compound, case, functional, remark, result
amorphous In-Ga-Zn oxide (In:Ga:Zn = 1:4:1), "O atom (bonded to 2 Ga and 1 Zn at 1.81 to 1.94 Å) (the higher in coupling of 2 such), defect-free, quenched sample 4", LAK on r2SCAN geometries, such values missed their lab check; a learned potential made the glass, ¹⁷O quadrupole coupling C_Q (eQV_zz/h) 5.03 MHz
a-GaZnO (Ga:Zn = 1:2), "O atom (bonded to 3 Zn; 3.08 Å from the defect) at an O vacancy (charge +2; the missing O was bonded to 1 Ga and 3 Zn; nearest metals Zn at 2.5 Å, Zn at 2.7 Å, Zn at 2.8 Å, Zn at 2.9 Å and Ga at 3.0 Å)", r2SCAN, such values missed their lab check; a learned potential made the glass; includes a lasting rearrangement of the glass, ¹⁷O quadrupole coupling C_Q (eQV_zz/h) 4.20 MHz; asymmetry parameter of the nuclear quadrupole interaction 0.82
a-GaZnO (Ga:Zn = 2:1), "O atom (of a hydroxyl; neighbours Ga at 1.91 Å (which has 5 O), Zn at 1.93 Å (4 O); H at 0.984 Å; 0.98 Å from the defect) at interstitial H (charge +1; as a hydroxyl; nearest metals Ga at 2.4 Å, Ga at 2.5 Å, Zn at 2.5 Å, Ga at 2.6 Å and Ga at 3.4 Å)", LAK on r2SCAN geometries, such values missed their lab check; a learned potential made the glass; includes a lasting rearrangement of the glass, ¹⁷O quadrupole coupling C_Q (eQV_zz/h) -5.78 MHz; asymmetry parameter of the nuclear quadrupole interaction 0.67
a-InGaO (In:Ga = 2:1), "O atom (bonded to 4 In; 3.60 Å from the defect) at an O vacancy (charge +2; the missing O was bonded to 1 In and 2 Ga; nearest metals Ga at 2.1 Å, Ga at 2.2 Å, In at 2.3 Å, Ga at 3.2 Å and In at 3.5 Å)", LAK on r2SCAN geometries, such values missed their lab check; a learned potential made the glass, ¹⁷O quadrupole coupling C_Q (eQV_zz/h) 1.19 MHz
amorphous In-Ga-Zn-O (In:Ga:Zn = 2:3:1), "O atom (bonded to 2 In and 1 Ga; 2.94 Å from the defect) at an O vacancy holding two H (charge +2; as one H on metal and a hydroxyl; the missing O was bonded to 2 In and 2 Ga; nearest metals Ga at 1.9 Å, Ga at 2.4 Å, In at 2.5 Å, In at 3.0 Å and In at 3.4 Å)", LAK on r2SCAN geometries, such values missed their lab check; a learned potential made the glass, ¹⁷O quadrupole coupling C_Q (eQV_zz/h) 4.53 MHz
a-InGaO (In:Ga = 1:1), "O atom (bonded to 2 In and 1 Ga; 3.26 Å from the defect) at an O vacancy holding one H (charge +1; as H on metal; the missing O was bonded to 2 In and 1 Ga; nearest metals Ga at 1.7 Å, In at 2.2 Å, In at 2.3 Å, In at 3.6 Å and In at 3.7 Å)", LAK on r2SCAN geometries, such values missed their lab check; a learned potential made the glass, ¹⁷O quadrupole coupling C_Q (eQV_zz/h) 3.49 MHz
amorphous In-Ga-Zn-O (In:Ga:Zn = 5:1:3), "O atom (bonded to 2 In and 2 Zn; 3.77 Å from the defect) at an O vacancy (charge +2; the missing O was bonded to 1 In and 3 Zn; nearest metals Zn at 2.2 Å, In at 2.2 Å, Zn at 2.3 Å, Zn at 2.3 Å and In at 2.8 Å)", r2SCAN, "such values missed their lab check; a learned potential made the glass; the sign means little, as η is near 1", ¹⁷O quadrupole coupling C_Q (eQV_zz/h) -1.70 MHz; asymmetry parameter of the nuclear quadrupole interaction 0.96
amorphous-phase Ga2O3, "O atom (bonded to 4 Ga; 2.57 Å from the defect) at interstitial H (charge -1; as H on metal; nearest metals Ga at 1.6 Å, Ga at 2.8 Å, Ga at 2.9 Å, Ga at 3.0 Å and Ga at 3.2 Å)", LAK on r2SCAN geometries, such values missed their lab check; a learned potential made the glass; usually not the lowest form at this charge, ¹⁷O quadrupole coupling C_Q (eQV_zz/h) 3.07 MHz
amorphous-phase InGaZnO4, "O atom (bonded to 2 In, 1 Ga and 1 Zn; 2.52 Å from the defect) at an O vacancy holding one H (charge -1; as H on metal; the missing O was bonded to 1 In, 2 Ga and 1 Zn; nearest metals Zn at 1.9 Å, Ga at 1.9 Å, In at 2.5 Å, Ga at 2.9 Å and Ga at 3.1 Å)", LAK on r2SCAN geometries, "such values missed their lab check; a learned potential made the glass; it may ionize in a larger cell; metals trap two of the electrons, and in HSE06 such forms are almost never as stable as charge +1; includes a lasting rearrangement of the glass", ¹⁷O quadrupole coupling C_Q (eQV_zz/h) 5.05 MHz
a-InZnO (In:Zn = 1:2), "O atom (bonded to 3 In; 3.75 Å from the defect) at an O vacancy holding one H (charge -1; as H on metal; the missing O was bonded to 2 In and 2 Zn; nearest metals Zn at 1.9 Å, In at 1.9 Å, Zn at 2.4 Å, In at 2.6 Å and Zn at 3.0 Å)", LAK on r2SCAN geometries, "such values missed their lab check; a learned potential made the glass; it may ionize in a larger cell; metals trap two of the electrons, and in HSE06 such forms are almost never as stable as charge +1", ¹⁷O quadrupole coupling C_Q (eQV_zz/h) 3.78 MHz
amorphous In-Ga-Zn-O (In:Ga:Zn = 2:1:3), "O atom (bonded to 2 Ga and 2 Zn; 3.98 Å from the defect) at an O vacancy holding one H (charge +1; as H on metal; the missing O was bonded to 1 In, 1 Ga and 1 Zn; nearest metals Zn at 1.9 Å, In at 2.2 Å, In at 3.0 Å, Zn at 3.1 Å and Zn at 3.1 Å)", HSE06 on r2SCAN geometries, such values missed their lab check; a learned potential made the glass; includes a lasting rearrangement of the glass, ¹⁷O quadrupole coupling C_Q (eQV_zz/h) -4.19 MHz
a-InZnO (In:Zn = 1:3), "O atom (bonded to 1 In and 3 Zn; 3.67 Å from the defect) at an O vacancy (charge +2; the missing O was bonded to 1 In and 3 Zn; nearest metals Zn at 2.3 Å, In at 2.3 Å, Zn at 2.6 Å, Zn at 2.7 Å and Zn at 2.7 Å)", HSE06 on r2SCAN geometries, such values missed their lab check; a learned potential made the glass, ¹⁷O quadrupole coupling C_Q (eQV_zz/h) 4.22 MHz